Simulation summary

Formula & Symmetry & observed & Theory & Energy of formation [eV/atom] \\
\hline
hexagonal ZrBeB & P$\bar{6}$m2 & - & r2SCAN+rVV10 & -0.6 \\
hexagonal Hf$_6$RuSb$_2$ & P$\bar{6}$2m & - & r2SCAN meta-GGA & -0.5 \\
tetragonal Cs$_2$CaH$_4$ & I4/mmm & - & r2SCAN meta-GGA & -0.4 \\
Li2ScIO6 & R3 & - & r2SCAN meta-GGA & -1.9 \\
cubic Sc$_3$Ga$_3$Al$_2$O$_{12}$ & Ia$\bar{3}$d & - & DFT (PBEsol) & -2.8 \\
Hg3TiMoO2F8 & P21 & - & r2SCAN meta-GGA & -2.4 \\
monoclinic stannous hydroxychloride & C2/m & - & r2SCAN+rVV10 & -1.2 \\
tetragonal copper monobromide & P4/nmm & CuBr (F-43m): formation enthalpy -25 kcal/mol (298 K) & r2SCAN meta-GGA & -0.3 \\